First-principles data

- InGaZnO4 in P2/m, N incorporated on the O sublattice (N_O), with its cations ordered, on the O site with 3 In + 1 Zn neighbours at a mean 2.12 Å, net spin 0 μB at charge +5 and 1 μB at charge +4: r2SCAN (remark: it has rearranged away from the named sites; a lower electronic state was found; an unsure charge correction; one charge would lose its carrier to a band; such values missed their lab check) lattice relaxation energy in charge state +5, starting from the relaxed structure of charge state +4 0.90 eV, Huang–Rhys factor S for relaxation in charge state +5 from the geometry of charge state +4 27, energy of the effective phonon mode at charge +5, 1D configuration coordinate for the +5/+4 transition 27 meV, lattice relaxation energy in charge state +4, starting from the relaxed structure of charge state +5 1.38 eV, Huang–Rhys factor S for relaxation in charge state +4 from the geometry of charge state +5 41, energy of the effective phonon mode at charge +4, 1D configuration coordinate for the +5/+4 transition 30 meV
- gas-phase ion-pair formation e⁻ + SnMe2(OH)2 → SnMe(OH)2⁺ + CH3⁻ + e⁻: r2SCAN-D4//ωB97X-D3(BJ) (remark: not checked against measurements) 0 K thermochemical limit for the reaction 10.00 eV
- MoH2* + H* → MoH* + H2* on Mo(111): harmonic transition-state theory on RPBE//rev-vdW-DF2 log10 of the forward rate constant in site⁻¹ s⁻¹ at 200 °C and unit coverages 2.5, log10 of the forward rate constant in site⁻¹ s⁻¹ at 300 °C and unit coverages 4.5, log10 of the forward rate constant in site⁻¹ s⁻¹ at 400 °C and unit coverages 6.0
- anatase TiO2:Y,Cl (2 Y replacing Ti, 2 Cl replacing O, 8-formula-unit cell), lowest arrangement found, stress-free, space group P-1, the ideal anatase cell's axes a ≤ b: PBEsol on r2SCAN+rVV10 geometries (remark: not checked against measurements; functionals give different forms of the anatase cell) mean Born effective charge Z*_aa of Y 4.47 e, average Born effective charge of Y along the b axis 4.00 e, average dynamical effective charge of yttrium in the c direction 4.37 e, mean Born effective charge Z*_aa of Ti 5.80 e, average Born effective charge of Ti along the b axis 4.94 e, average dynamical effective charge of titanium in the c direction 4.72 e
- elementary step Ti(HBr)(NH)Br* → Ti(NH)Br* + HBr* on TiN(100) with mixed N/Ti termination: rev-vdW-DF2 (remark: this method missed its lab check; freeing the products takes more than this barrier; a reactant or product has no intact minimum) energy barrier for the surface reaction from the adsorbed initial state 0.13 eV
- a-Si3N4 with 4.3 NH2/nm² and 4.3 NH/nm², (2,4-dimethylpentadienyl)(ethylcyclopentadienyl)ruthenium adsorbed on a full inhibitor layer of acetic acid (bound by AcOH + NH2* → C2H3O2* + NH3; 4.3 per nm²), less one molecule per cell,, 1.16 nm² cell: transition-state theory on HSE06-D3(BJ)//r2SCAN+rVV10 (remark: not checked against measurements; one patch of a glass that a learned potential made; the slab has a lower form; with estimated vibrations) molecular desorption activation energy from the local Arrhenius slope at 250 °C 0.95 eV, log10[k_des,mol (s⁻¹)] at 150 °C 7.5, log10[k_des,mol (s⁻¹)] at 250 °C 9.7, log10[k_des,mol (s⁻¹)] at 350 °C 11.2
- ordered Hf0.5Zr0.5O2 in Pc, H-C pair (H_i–C_O), an ordered alloy, in its lowest form at each charge: DD-r2SCAN (remark: its two charges lie on unlike sites or axes; not checked against measurements) (-/3-) charge transition level above the VBM 5.24 eV, pressure coefficient of ε(-1/-3) − E_V 14 meV/GPa, pressure coefficient of the depth of the (-1/-3) charge transition level below the conduction band edge 0 meV/GPa
- Cl_Pd defect 3.9 Å below the Pd(100) surface: BEEF-vdW on rescaled rev-vdW-DF2 geometries (remark: the same calculation in rev-vdW-DF2 missed its lab check on pure metals) substitution energy ΔE_sub (Cl source: HCl gas minus 0.5 H2, Pd sink: solid Pd) 1.99 eV